Simulation summary

DFT-PBEsol run on MnSe (P63/mmc) (remark: doubtful) finished: ΔHf = -0.39 eV atom⁻¹; vs experimental value: MnSe (cubic, Fm-3m): formation enthalpy = -155.6 kJ/mol (298 K)
DFT-PBE run on potassium trisulfide (K₂S₃) (Cmc2₁, #36) finished: CBM effective mass = 0.58 mₑ